At the HSE level, the (B_Si + B_Si) complex in 4H-SiC (4H polytype, charge -1, spin 1/2, on the hexagonal site of Si and the hexagonal site of Si, about C1 symmetry, nucleus: Si with 4 C at 1.87 to 1.90 Å, 1.87 Å from the atom with the most spin, mean of 2 alike) (remark: the isotropic part lacks core polarization) shows an eigenvalue of A(²⁹Si) closest to zero of 26.2 MHz, an intermediate-magnitude principal value of the ²⁹Si hyperfine tensor of 27.7 MHz and a ²⁹Si principal hyperfine coupling constant of largest magnitude of 29.8 MHz.

At the HSE level, Ta_i in c-Si (charge +2, spin 3/2, about Td symmetry, nucleus: Si with 4 Si at 2.35 to 2.36 Å, 6.1 Å from the atom with the most spin, mean of 24 alike) (remark: sensitive to the k-mesh; the isotropic part lacks core polarization) shows an eigenvalue of A(²⁹Si) closest to zero of -1.39 MHz, an intermediate-magnitude principal value of the ²⁹Si hyperfine tensor of -1.49 MHz and a ²⁹Si principal hyperfine coupling constant of largest magnitude of -2.30 MHz.